Simulation summary

Ir4 La1 Se8 (R-3m), Cl-for-Se substitution (site 1 of 2), 1 out of 16; vdW-DF2; D(E) averaged from about 0.4 eV below to about 0.4 eV above EF: 0.296 states/eV per atom